Computed values

Formula  Space group  System  Functional  Remark  Result
In2SbAs  P-4m2, #115  ε_[110] = -0.5%, uniaxial  DFT-LDA  -  strain energy per atom 0.061 meV per atom; stress along the uniaxial loading direction (positive for tension) -0.164 GPa
HoSCl  Pmmn  +1.5% uniaxial strain along [001]  rev-vdW-DF2  doubtful: the cells may be in different spin or electronic states, so their differences needn't come from the stated change  strain energy per atom -59.50 meV per atom; stress along the uniaxial loading direction (positive for tension) 0.047 GPa
BeTe  F-43m, #216  ε_[110] = +1.2%, uniaxial  PET-MAD-S 1.6 (machine-learned potential)  -  strain energy per atom 1.005 meV per atom; stress along the uniaxial loading direction (positive for tension) 1.151 GPa
Pb5SnSe6  P-3m1, #164  +1% (11-20) biaxial strain  DFT (PBEsol)  -  strain energy per atom 1.650 meV per atom; direction-averaged in-plane stress σ_ip (positive for tension) 0.963 GPa
Na4TeO5  I4, #79  -0.5% (110) biaxial strain  DFT (PBEsol)  -  strain energy per atom 0.208 meV per atom; direction-averaged in-plane stress σ_ip (positive for tension) -0.522 GPa
Y2WMoSi2C  Cm, #8  +2% [001] uniaxial strain, lateral dimensions fixed  PET-OMAD-S (machine-learned potential)  -  strain energy per atom 4.466 meV per atom; stress along the uniaxial loading direction (positive for tension) 4.067 GPa
epsilon-FeSi  -  ε_[110] = +1.5%, uniaxial  r2SCAN meta-GGA  -  strain energy per atom 2.957 meV per atom; stress along the uniaxial loading direction (positive for tension) 5.962 GPa
Cu2ZnGaTe4  I-4, #82  ε_[100] = +1%, uniaxial  SevenNet-l3i5 (machine-learned potential)  -  strain energy per atom 0.414 meV per atom; stress along the uniaxial loading direction (positive for tension) 0.479 GPa
Sc4Au3Cu  P4/mmm, #123  +1.5% (001) biaxial strain  MACE-MPA-0 (machine-learned potential)  -  strain energy per atom 3.307 meV per atom; direction-averaged in-plane stress σ_ip (positive for tension) 1.866 GPa
Bi3SbS2Te4  R3m, #160  -1.2% (0001) biaxial strain  rev-vdW-DF2  -  strain energy per atom 2.101 meV per atom; direction-averaged in-plane stress σ_ip (positive for tension) -0.900 GPa
HfTiO4  P-421m  +1.6% biaxial strain in the (001) plane  PET-MAD-S 1.6 (machine-learned potential)  -  strain energy per atom 6.432 meV per atom; direction-averaged in-plane stress σ_ip (positive for tension) 5.478 GPa
γ-ZrH  -  ε_biax = +1.6% in the (001) plane, all other strains zero  DFT (PBEsol)  -  strain energy per atom 4.321 meV per atom; direction-averaged in-plane stress σ_ip (positive for tension) 3.748 GPa
TiIr  P4/mmm  -2.4% uniaxial strain along [001], other dimensions held  r2SCAN meta-GGA  doubtful  strain energy per atom 10.24 meV per atom
BaCaTi2O6  Pmm2  -1.2% biaxial strain in the (100) plane  r2SCAN meta-GGA  -  strain energy per atom 2.665 meV per atom; direction-averaged in-plane stress σ_ip (positive for tension) -2.995 GPa
Pd9NiAg2  P4/mmm, #123  ε_biax = -3% in the (001) plane, all other strains zero  MACE-MPA-0 (machine-learned potential)  -  strain energy per atom 27.72 meV per atom; direction-averaged in-plane stress σ_ip (positive for tension) -10.46 GPa
Ti4Mn2Rh4Au2Al3Ga  Fmm2, #42  ε_[010] = -3%, uniaxial  DFT (PBEsol)  doubtful  strain energy per atom 6.683 meV per atom
Ta2N  P-31m, #162  ε_[1-100] = -2.4%, uniaxial  optPBE-vdW  doubtful  strain energy per atom 7.951 meV per atom
SrSi2-type BaSi2  -  +0.75% (001) biaxial strain  r2SCAN meta-GGA  -  strain energy per atom 0.846 meV per atom; direction-averaged in-plane stress σ_ip (positive for tension) 0.756 GPa
GaAl3SbAs3  P3m1, #156  +1.2% (0001) biaxial strain  GFN1-xTB (tight binding)  -  strain energy per atom 2.617 meV per atom; direction-averaged in-plane stress σ_ip (positive for tension) 1.475 GPa
C4H10N2O2  Pnma  -0.8% biaxial strain in the (100) plane  SevenNet-l3i5+D3(BJ) (machine-learned potential)  -  strain energy per atom 0.166 meV per atom; direction-averaged in-plane stress σ_ip (positive for tension) -0.337 GPa
ilmenite-type ZnSnO3  R-3, #148  +0.75% [11-20]/[0001] shear strain  rigid-ion Morse (force field)  -  strain energy per atom 0.079 meV per atom; shear stress component 0.303 GPa
MgZnGeSiAs4  I-4, #82  ε_[110] = +2.4%, uniaxial  MACE-MPA-0 (machine-learned potential)  -  strain energy per atom 2.655 meV per atom; stress along the uniaxial loading direction (positive for tension) 1.468 GPa
MgBi2O6  P42/mnm  +2% biaxial strain in the (001) plane, other dimensions held  MACE-MPA-0 (machine-learned potential)  -  strain energy per atom 7.316 meV per atom; direction-averaged in-plane stress σ_ip (positive for tension) 4.130 GPa
MgZnO2  C2/m, #12  ε_biax = +3% in the (001) plane, all other strains zero  rigid-ion Morse (force field)  -  strain energy per atom 20.51 meV per atom; direction-averaged in-plane stress σ_ip (positive for tension) 10.92 GPa
B20 MnSi  P213  +0.5% biaxial strain in the (110) plane  CHGNet 0.3.0 (machine-learned potential)  -  strain energy per atom 0.334 meV per atom; direction-averaged in-plane stress σ_ip (positive for tension) 0.765 GPa
BaSb3  P21/c, #14  -1.2% (001) biaxial strain  DFT (PBEsol)  -  strain energy per atom 1.415 meV per atom; direction-averaged in-plane stress σ_ip (positive for tension) -0.537 GPa
Nb7C2N5  Immm, #71  +2% (010) biaxial strain  PET-OMAD-S (machine-learned potential)  -  strain energy per atom 15.90 meV per atom; direction-averaged in-plane stress σ_ip (positive for tension) 11.15 GPa
AlAgF6  R-3  -3% uniaxial strain along [0001], other dimensions held  PET-OMAD-S (machine-learned potential)  -  strain energy per atom 3.008 meV per atom; stress along the uniaxial loading direction (positive for tension) -2.786 GPa
NiAs-type BaO  -  -1.6% (11-20) biaxial strain  WC  -  strain energy per atom 4.388 meV per atom; direction-averaged in-plane stress σ_ip (positive for tension) -2.156 GPa
Sc3Cu4  I4/mmm, #139  +0.8% (001) biaxial strain  SevenNet-0 (machine-learned potential)  -  strain energy per atom 0.400 meV per atom; direction-averaged in-plane stress σ_ip (positive for tension) 0.493 GPa
Ni2GeSi  Pmc21  +0.8% uniaxial strain along [100]  DFT (PBEsol)  -  strain energy per atom 0.282 meV per atom; stress along the uniaxial loading direction (positive for tension) 0.677 GPa
PtNiSi2  Pm  -1.6% biaxial strain in the (001) plane  SevenNet-l3i5 (machine-learned potential)  -  strain energy per atom 4.025 meV per atom; direction-averaged in-plane stress σ_ip (positive for tension) -2.959 GPa